{"formula": "InGa3P2As2", "sg": "Cm, #8", "xc": "HSE06 hybrid DFT", "energy of formation [eV/atom]": -0.42}
{"formula": "Zr3PdAu2Zn3", "sg": "P-62m, #189", "xc": "DFT (PBEsol)", "energy of formation [eV/atom]": -0.53}
{"formula": "YScPt2", "sg": "Fm-3m", "xc": "r2SCAN meta-GGA", "energy of formation [eV/atom]": -1.27}
{"formula": "Ir4AgRh2", "sg": "Amm2, #38", "xc": "DFT (PBEsol)", "energy of formation [eV/atom]": 0.18}
{"formula": "Zr4SnC2Sb", "sg": "P-6m2", "xc": "MS0", "remark": "doubtful: it includes the strain energy of another functional's geometry", "energy of formation [eV/atom]": -0.86}
{"formula": "UB12", "sg": "Fm-3m", "xc": "r2SCAN+rVV10", "energy of formation [eV/atom]": -0.28, "lab value": "formation enthalpy = -0.3454 eV/atom (298 K)"}
{"formula": "MnAsS4", "sg": "C2/m, #12", "case": "2D form, 1 monolayer", "xc": "HSE06 hybrid DFT", "remark": "doubtful: it includes the strain energy of another functional's geometry", "energy of formation [eV/atom]": -0.25}
{"formula": "CuNiAl3", "sg": "Cmcm, #63", "xc": "rev-vdW-DF2", "remark": "doubtful: it includes the strain energy of another functional's geometry", "energy of formation [eV/atom]": -0.29}
{"formula": "Hf2TaWSi2", "sg": "Pmn21, #31", "xc": "r2SCAN meta-GGA", "energy of formation [eV/atom]": -0.74}
{"formula": "In8Al2AsPSb8", "sg": "C222, #21", "xc": "HSE06 hybrid DFT", "energy of formation [eV/atom]": -0.24}
{"formula": "Hf3S", "sg": "I-4, #82", "xc": "DFT (PBEsol)", "energy of formation [eV/atom]": -0.78}
{"formula": "MgMnF4", "sg": "C2/c, #15", "xc": "vdW-DF2", "remark": "doubtful: it includes the strain energy of another functional's geometry", "energy of formation [eV/atom]": -3.24}
{"formula": "Nb6Mo5Ru", "sg": "Immm, #71", "xc": "HSE06 hybrid DFT", "remark": "doubtful: it includes the strain energy of another functional's geometry", "energy of formation [eV/atom]": -0.23}
{"formula": "SnGeTe3", "sg": "P-31m, #162", "xc": "HSE06 hybrid DFT", "remark": "doubtful: it includes the strain energy of another functional's geometry", "energy of formation [eV/atom]": -0.15}
{"formula": "Ag2AlGaSSe3", "sg": "P1, #1", "xc": "WC", "remark": "doubtful: it includes the strain energy of another functional's geometry", "energy of formation [eV/atom]": -0.52}
{"formula": "Ge3SSe5", "sg": "P31m", "xc": "rev-vdW-DF2", "energy of formation [eV/atom]": -0.15}
{"formula": "La4Co3PdGe4N4", "sg": "I-42m, #121", "xc": "PET-OMat-S (machine-learned potential)", "energy of formation [eV/atom]": -0.88}
{"formula": "PdGaAl", "sg": "I4mm, #107", "xc": "SevenNet-l3i5 (machine-learned potential)", "energy of formation [eV/atom]": -0.53}
{"formula": "WV3Se8", "sg": "Cm, #8", "case": "2D form, 1 monolayer", "xc": "HSE06+D3(BJ)", "remark": "doubtful: it includes the strain energy of another functional's geometry", "energy of formation [eV/atom]": -0.61}
{"formula": "HgIn2PbI2Cl2", "sg": "Cm, #8", "xc": "PET-OMat-S+D3(BJ) (machine-learned potential)", "energy of formation [eV/atom]": -0.85}
{"formula": "Fe4Ni3", "sg": "R3m", "xc": "DFT-LDA", "remark": "doubtful: it includes the strain energy of another functional's geometry", "energy of formation [eV/atom]": 0.11}
{"formula": "In6GaP3As4", "sg": "R3m, #160", "xc": "vdW-DF3-opt2", "energy of formation [eV/atom]": -0.20}
{"formula": "Pd8SnSb2", "sg": "C2/m, #12", "xc": "HSE06 hybrid DFT", "remark": "doubtful: it includes the strain energy of another functional's geometry", "energy of formation [eV/atom]": -0.64}
{"formula": "Mg2Cd2SeTe3", "sg": "Pm", "xc": "BLYP+D3", "energy of formation [eV/atom]": -0.85}